Calculated properties

bare Cu(111), ordered monolayer of the carboxylic acid C5H10O2 (R-COOH → RCOO* + ½ H2, R = butyl), 3.64 molecules per nm², 1 per cell / BEEF-vdW on rev-vdW-DF2 geometries (remark: this kind of calculation missed its lab check; such changes were mostly too negative) / work function change upon coating -0.77 eV
hydroxylated α-Al2O3(0001) slab with 15.3 bridging OH per nm² of surface, ordered monolayer of the silanetriol C12H28O3Si (O-H* + R-Si(OH)3 → O-Si(OH)2R* + H2O, R = dodecyl), grafting density 3.41 molecules/nm², 2 per simulation cell / optB88-vdW on rev-vdW-DF2 geometries (remark: this kind of calculation missed its lab check; such changes were mostly too negative; the silanes aren't cross-linked) / vacuum level shift ΔE_vac on coating, excluding band bending 1.32 eV
bare rutile TiO2(110), ordered monolayer of the thiol C4H10S (R-SH → RS* + H*, R = butyl, H* on a surface anion), grafting density 5.23 molecules/nm², 2 per simulation cell / BEEF-vdW on rev-vdW-DF2 geometries (remark: this kind of calculation missed its lab check; sensitive to the slab's thickness; such changes were mostly too negative; not every molecule is bonded to the surface; protons moved, so the layer isn't quite the equation's product) / vacuum level shift ΔE_vac on coating, excluding band bending -0.89 eV
clean (001) surface of monoclinic HfO2, ordered monolayer of the carboxylic acid C13H26O2 (R-COOH → RCOO* + H*, R = dodecyl, H* on a surface anion), grafting density 2.53 molecules/nm², 2 per simulation cell / rev-vdW-DF2 (remark: this kind of calculation missed its lab check; such changes were mostly too negative; includes a rearrangement of the surface) / vacuum level shift ΔE_vac on coating, excluding band bending -1.75 eV
pristine (110) facet of W, ordered monolayer of the phosphonic acid C12H27O3P (R-PO(OH)2 → RPO3H* + ½ H2, R = dodecyl), grafting density 4.04 molecules/nm², 2 per simulation cell / BEEF-vdW on rev-vdW-DF2 geometries (remark: this kind of calculation missed its lab check; such changes were mostly too negative) / work function change upon coating -2.76 eV
bare Ru(0001), ordered monolayer of the alcohol C8H18O (R-OH → RO* + ½ H2, R = octyl), 3.97 molecules per nm², 1 per cell / rev-vdW-DF2 (remark: this kind of calculation missed its lab check; such changes were mostly too negative) / work function change upon coating -1.92 eV
pristine (110) facet of Mo, ordered monolayer of the thiol C4H10S (R-SH → RS* + ½ H2, R = butyl), grafting density 4.77 molecules/nm², 1 per simulation cell / optB88-vdW on rev-vdW-DF2 geometries (remark: this kind of calculation missed its lab check; such changes were mostly too negative; noisy by about 0.05 eV) / work function change upon coating -2.21 eV